Computed values

* α-cristobalite SiO2(101) with 4.9 single silanols per nm², band of the skeletal bend at C bonded to O and Ru (mixed with the skeletal bend at Ru bonded to seven C and O; skeletal bend at CH bonded to two C and Ru; the highest in wavenumber of 3 such; 2 modes per cell) at the reacting site after the step O-H* + RuCpEt(CO)2 → O-Ru(C5H5)(CO)2* + C2H6, 1.6 nm² cell: r2SCAN+rVV10 (remark: such values missed their lab check in r2SCAN+rVV10; the product may have lower forms) harmonic wavenumber of the lowest mode in the band 579 cm⁻¹, highest harmonic frequency in the band 594 cm⁻¹
* bare (110) surface of InP, band of the antisymmetric C-H stretch of CH3 bonded to N (the higher in wavenumber of 2 such; 2 modes per cell) at the reacting site after the step SiMe3(NMe2) → SiMe3* + NMe2*, lateral cell size 1.5 nm²: r2SCAN+rVV10 (remark: the product may have lower forms) harmonic wavenumber of the lowest mode in the band 3036 cm⁻¹, highest harmonic frequency in the band 3045 cm⁻¹
* adsorbate-free W(110), band of the bend of NH bonded to C and two W (mixed with the bend of CH bonded to two C and W; the lower in wavenumber of 2 such; 2 modes per cell) at the reacting site after the step aniline → NHPh* + H* (aniline dissociates at a bond to H), lateral cell size 1.1 nm²: r2SCAN+rVV10 (remark: such values missed their lab check in r2SCAN+rVV10; the product may have lower forms) harmonic wavenumber of the lowest mode in the band 626 cm⁻¹, highest harmonic frequency in the band 630 cm⁻¹
* adsorbate-free Mo(110), band of the C-H stretch of CH3 bonded to N (the lower in wavenumber of 2 such; 2 modes per cell) at the reacting site before the step NMe2* + H* → HNMe2 (earlier: HNMe2 dissociates at a bond to H), lateral cell size 1.1 nm²: r2SCAN+rVV10 (remark: such values missed their lab check in r2SCAN+rVV10) harmonic wavenumber of the lowest mode in the band 2865 cm⁻¹, highest harmonic frequency in the band 2874 cm⁻¹
* a-HfO2 terminated by OH at an areal density of 6.7 nm⁻², band of the O-H stretch of OH bonded to two Hf (2 modes per cell) at the reacting site before the step O-H* + MoO2Cl2 → O-MoO2Cl* + HCl, lateral cell size 1.2 nm²: r2SCAN+rVV10 (remark: such values missed their lab check in r2SCAN+rVV10; one small patch, and a learned potential made the glass) harmonic wavenumber of the lowest mode in the band 3807 cm⁻¹, highest harmonic frequency in the band 3816 cm⁻¹
* clean Ge(001)-2×1, band of the rock of CH3 bonded to Si (mixed with the wag of SiH2 bonded to C and Ge; 2 modes per cell) at the reacting site after the step SiH3CH3(g) → SiH2CH3* + H* (at the two atoms of one dimer (bare Ge and bare Ge)), 2.6 nm² cell: r2SCAN+rVV10 (remark: the product may have lower forms) harmonic wavenumber of the lowest mode in the band 854 cm⁻¹, highest harmonic frequency in the band 884 cm⁻¹, harmonic frequency ω seen with the IR field perpendicular to the surface plane 854 cm⁻¹, harmonic vibrational frequency (E ∥ surface) 862 cm⁻¹
* hexagonal La2O3(0001) hydroxylated to 10.0 OH groups per nm², band of the bend of OH bonded to three La (mixed with the bend of OH bonded to Hf and two La; the 3rd highest in wavenumber of 4 such; 6 modes per cell) at the reacting site before the step O-H* + O-HfCl3* → (O)2HfCl2* + HCl (earlier: HfCl4 binds at O-H and loses Cl as HCl), lateral cell size 1.2 nm²: r2SCAN+rVV10 (remark: such values missed their lab check in r2SCAN+rVV10; one of several forms of this termination) harmonic wavenumber of the lowest mode in the band 435 cm⁻¹, highest harmonic frequency in the band 529 cm⁻¹, harmonic frequency ω seen with the IR field perpendicular to the surface plane 517 cm⁻¹, harmonic vibrational frequency (E ∥ surface) 496 cm⁻¹
* a-Si3N4 surface (4.3 NH2 nm⁻², 4.3 NH nm⁻²), band of the antisymmetric C-H stretch of CH3 bonded to N (the 3rd highest in wavenumber of 3 such; 3 modes per cell) at the reacting site after the step N-H* + Hf(NMe2)4 → N-Hf(NMe2)3* + HNMe2, lateral cell size 1.2 nm²: r2SCAN+rVV10 (remark: such values missed their lab check in r2SCAN+rVV10; one small patch, and a learned potential made the glass; the product may have lower forms) harmonic wavenumber of the lowest mode in the band 2935 cm⁻¹, highest harmonic frequency in the band 2963 cm⁻¹, harmonic frequency ω seen with the IR field perpendicular to the surface plane 2961 cm⁻¹, harmonic vibrational frequency (E ∥ surface) 2940 cm⁻¹
* (0001)-oriented α-Al2O3 with a hydroxylated surface (15.3 bridging OH sites/nm²), band of the bend of OH bonded to two Al (the lower in wavenumber of 2 such; 2 modes per cell) at the reacting site before the step O-H* + RuCp2 → O-Ru(C5H5)* + CpH, lateral cell size 1.4 nm²: r2SCAN+rVV10 (remark: such values missed their lab check in r2SCAN+rVV10; less sure, as it couples to atoms that were held) harmonic wavenumber of the lowest mode in the band 776 cm⁻¹, highest harmonic frequency in the band 804 cm⁻¹
* a-InGaZnO4 terminated by OH at an areal density of 6.9 nm⁻², band of the antisymmetric C-H stretch of CH3 bonded to C (6 modes per cell) at the reacting site before the step O-H* + O-SiH2(NHtBu)* → (O)2SiH2* + tBuNH2 (earlier: SiH2(NHtBu)2 binds at O-H and loses NHtBu as tBuNH2), lateral cell size 1.2 nm²: r2SCAN+rVV10 (remark: such values missed their lab check in r2SCAN+rVV10; one small patch, and a learned potential made the glass) harmonic wavenumber of the lowest mode in the band 3059 cm⁻¹, highest harmonic frequency in the band 3104 cm⁻¹, harmonic frequency ω seen with the IR field perpendicular to the surface plane 3074 cm⁻¹, harmonic vibrational frequency (E ∥ surface) 3094 cm⁻¹
* bare MgO(100), band of the antisymmetric C-H stretch of CH3 bonded to Mg and Si (mixed with the antisymmetric C-H stretch of CH3 bonded to Si; 2 modes per cell) at the reacting site after the step SiMe3(NMe2) → SiMe3* + NMe2*, 1.4 nm² cell: r2SCAN+rVV10 (remark: such values missed their lab check in r2SCAN+rVV10; the product may have lower forms) harmonic wavenumber of the lowest mode in the band 3065 cm⁻¹, highest harmonic frequency in the band 3097 cm⁻¹
* hydroxylated monoclinic ZrO2(-111), with 4.5 bridging OH per nm², band of the rock of CH3 bonded to Si (the higher in wavenumber of 2 such; 3 modes per cell) at the reacting site after the step O-H* + SiMe3(NMe2) → O-SiMe3* + HNMe2, 1.3 nm² cell: r2SCAN+rVV10 (remark: such values missed their lab check in r2SCAN+rVV10; the product may have lower forms) harmonic wavenumber of the lowest mode in the band 831 cm⁻¹, highest harmonic frequency in the band 857 cm⁻¹
* adsorbate-free Ir(111), band of the antisymmetric deformation of CH3 bonded to Pt (mixed with the antisymmetric deformation of CH3 bonded to C; antisymmetric deformation of CH3 bonded to Ir; 5 modes per cell) at the reacting site after the step Pt(MeCp)Me3 → Pt(MeCp)Me2* + Me*, lateral cell size 1.0 nm²: r2SCAN+rVV10 (remark: such values missed their lab check in r2SCAN+rVV10; other bonds also changed, which the equation doesn't show; the product may have lower forms) harmonic wavenumber of the lowest mode in the band 1419 cm⁻¹, highest harmonic frequency in the band 1450 cm⁻¹
* Ru(0001), with a quarter layer of O in hcp hollows (2×2), band of the symmetric C-H stretch of CH3 bonded to Pt (3 modes per cell) at the reacting site after the step Pt(MeCp)Me3 → C9H15Pt* + H* (Pt(MeCp)Me3 dissociates at a C-H bond of the ring's methyl), lateral cell size 1.0 nm²: r2SCAN+rVV10 (remark: such values missed their lab check in r2SCAN+rVV10; the product may have lower forms) harmonic wavenumber of the lowest mode in the band 2996 cm⁻¹, highest harmonic frequency in the band 3020 cm⁻¹
* Si(100)-(2×1):H with one H bonded to each Si of every dimer, band of the rock of CH3 bonded to C (mixed with the C-C stretch of CH3 bonded to C; rock of CH2 bonded to C and N; the higher in wavenumber of 2 such; 7 modes per cell) at the reacting site after the step Si-H* + Hf(NEt2)4 → Si-Hf(NEt2)3* + HNEt2, lateral cell size 1.2 nm²: r2SCAN+rVV10 (remark: the product may have lower forms) harmonic wavenumber of the lowest mode in the band 1073 cm⁻¹, highest harmonic frequency in the band 1132 cm⁻¹, harmonic frequency ω seen with the IR field perpendicular to the surface plane 1123 cm⁻¹, harmonic vibrational frequency (E ∥ surface) 1090 cm⁻¹